First-principles data

SrB2C6 [P6/mmm], temperature: 300 | a constant relaxation time in r2SCAN with spin-orbit coupling | Seebeck coefficient without doping at 300 K: 2 μV/K
Ir2TaLi [Fm-3m], temperature: 300 | a constant relaxation time in r2SCAN with spin-orbit coupling | Seebeck coefficient without doping at 300 K: -13 μV/K